Calculations on a Si atom (in C3H9Si; bonded to 3 C, and to O of the surface) of the adsorbed product of the step O-H* + SiMe3(NMe2) → O-SiMe3* + HNMe2 on α-quartz SiO2(10-10) with 7.6 vicinal silanols per nm² (coverage 0.76 per nm²) with r²SCAN on r²SCAN+rVV10 geometries (remark: the product may have lower forms) yield a ground-state QTAIM charge of Si of 2.89 e, a QTAIM charge of Si in the presence of the core hole, including the hole's charge of 2.17 e and an increase in the adsorbate's Bader electron population with the core hole (an overestimate of the charge transfer) of 0.20.